| Compound | Space group | Method | Calculated band gap [eV] | observed |
|---|---|---|---|---|
| ZrTcO4 | P-421m | HSE06 hybrid DFT | 2.33 | - |
| HP-Bi2O3 | P31c | r2SCAN meta-GGA | 2.11 | Bi2O3 (α, monoclinic, P21/c): band gap = 2.8 eV |